Computed values

According to rev-vdW-DF2//r2SCAN+rVV10, the reaction GaCl3 → GaCl2* + Cl* at a full inhibitor layer of (dimethylamino)trimethylsilane (bound by SiMe3(NMe2) + H* → SiC3H9* + C2H7N; 2.5 per nm²), less one molecule per cell, on a-HfO2 slab with 6.7 surface OH per nm² (1.19 nm² surface unit cell) (remark: not checked against measurements; from a constrained structure, not a true saddle; one patch of a glass that a learned potential made) has a transition-state energy (relative to the separated reactants) of -1.49 eV and a shift of the transition-state energy by the inhibitor (inhibited less uninhibited surface, each at its best site) of -0.14 eV.
At the optB88-vdW//r2SCAN+rVV10 level, the reaction MoO2(acac)2 → C10H13MoO6* + H* (by C-H scission; MoO2(acac)2 = bis(acetylacetonato)dioxomolybdenum) on Ru(0001) (clean surface) (1.57 nm² surface unit cell) (remark: r2SCAN+rVV10 missed its lab check on barriers; a structure isn't fully relaxed) shows a transition-state energy (relative to the separated reactants) of -2.92 eV.
According to r2SCAN+rVV10, the reaction HfCp2Me2 → Hf(C5H5)2Me* + Me* (HfCp2Me2 = bis(cyclopentadienyl)dimethylhafnium) at a full inhibitor layer of 3-hexyne (bound by hexyne → C6H9* + ½ H2; 2.7 per nm²) on Cu(111) (clean surface) (1.48 nm² surface unit cell) (remark: not checked against measurements; from a constrained structure, not a true saddle; the inhibitors move aside, over an unknown barrier) has a transition-state energy (relative to the separated reactants) of 1.07 eV, an activation barrier (from the adsorbed state) of 1.65 eV and a shift of the transition-state energy by the inhibitor (inhibited less uninhibited surface, each at its best site) of 1.43 eV.
According to optB88-vdW//r2SCAN+rVV10, the reaction Mo(cht)(CO)3 → Mo(cht)(CO)2* + CO* (Mo(cht)(CO)3 = tricarbonyl(cycloheptatriene)molybdenum) at a full inhibitor layer of trimethoxy(propyl)silane (bound by Si(nPr)(OMe)3 → SiC5H13O2* + CH3O*; 1.7 per nm²) on bare TiN(100) (1.78 nm² cell) (remark: not checked against measurements; the top may be a constrained point on the way into the layer) has a transition-state energy (relative to the separated reactants) of 0.53 eV, an activation barrier (from the adsorbed state) of 1.53 eV and a shift of the transition-state energy by the inhibitor (inhibited less uninhibited surface, each at its best site) of 1.37 eV.
At the ωB97M-V//r2SCAN+rVV10 level, the reaction O-H* + Ru(tmm)(CO)3 → O-Ru(CO)3(tmm·H)* (Ru(tmm)(CO)3 = tricarbonyl(trimethylenemethane)ruthenium) at a full inhibitor layer of benzoic acid (bound by PhCOOH + OH* → C7H5O2* + H2O; 3.4 per nm²), less one molecule per cell, on a-SiO2 slab with 4.1 surface OH per nm² (1.45 nm² surface unit cell) (remark: not checked against measurements; one patch of a glass that a learned potential made; the slab has a lower form) shows a transition-state energy (relative to the separated reactants) of 1.01 eV, an activation barrier (from the adsorbed state) of 1.90 eV, a shift of the transition-state energy by the inhibitor (inhibited less uninhibited surface, each at its best site) of 0.88 eV and a reaction energy (from the separated reactants to the adsorbed products) of 0.24 eV.
At the optB88-vdW//r2SCAN+rVV10 level, the reaction SiH2(NEt2)2 → SiH(NEt2)2* + H* (SiH2(NEt2)2 = bis(diethylamino)silane) at a full inhibitor layer of aniline (bound by aniline → C6H6N* + ½ H2; 2.7 per nm²) on W(110) (clean surface) (1.48 nm² surface unit cell) (remark: not checked against measurements; the top may be a constrained point on the way into the layer) shows a transition-state energy (relative to the separated reactants) of -0.39 eV and a shift of the transition-state energy by the inhibitor (inhibited less uninhibited surface, each at its best site) of 2.90 eV.
According to optB88-vdW//r2SCAN+rVV10, the reaction Hf(NMe2)4 → C8H23HfN4* + H* (by C-H scission; Hf(NMe2)4 = tetrakis(dimethylamido)hafnium) at a full inhibitor layer of butanethiol (bound by BuSH → C4H9S* + ½ H2; 7.0 per nm²) on Rh(111) (clean surface) (0.99 nm² surface unit cell) (remark: not checked against measurements; a surface atom is drawn up, over an unknown barrier; from a constrained structure, not a true saddle; its electronic state is in doubt; r2SCAN+rVV10's magnetism here may be an artefact) has a transition-state energy (relative to the separated reactants) of 6.75 eV, an activation barrier (from the adsorbed state) of 7.49 eV and a shift of the transition-state energy by the inhibitor (inhibited less uninhibited surface, each at its best site) of 9.55 eV.
At the rev-vdW-DF2//r2SCAN+rVV10 level, the reaction [C4H9S]* + Si(OH)(OtBu)3 → OH* + [C4H9S]Si(OtBu)3 (Si(OH)(OtBu)3 = tris(tert-butoxy)(hydroxy)silane) at a full inhibitor layer of butanethiol (bound by BuSH → C4H9S* + ½ H2; 5.9 per nm²) on bare Mo(110) (1.54 nm² cell) (remark: not checked against measurements; a surface atom is drawn up, over an unknown barrier; an inhibitor lifts off the surface, over an unknown barrier; from a constrained structure, not a true saddle) shows a transition-state energy (relative to the separated reactants) of 8.47 eV and an activation barrier (from the adsorbed state) of 9.03 eV.
At the HSE06-D3(BJ)//r2SCAN+rVV10 level, the reaction N-H* + Hf(NMe2)4 → N-Hf(NMe2)3* + HNMe2 (Hf(NMe2)4 = tetrakis(dimethylamido)hafnium) at a full inhibitor layer of 1,2-ethanedithiol (bound by ethanedithiol + NH2* → C2H5S2* + NH3; 3.4 per nm²) on amorphous Si3N4, surface groups: 4.3 NH2/nm² + 4.3 NH/nm² (1.16 nm² surface unit cell) (remark: not checked against measurements; an unconfirmed saddle; its edge-sharing tetrahedra may be unusually reactive; one patch of a glass that a learned potential made; the reference layer relaxed to a lower form; the slab has a lower form) shows a transition-state energy (relative to the separated reactants) of 1.32 eV, an activation barrier (from the adsorbed state) of 2.16 eV and a shift of the transition-state energy by the inhibitor (inhibited less uninhibited surface, each at its best site) of 2.24 eV.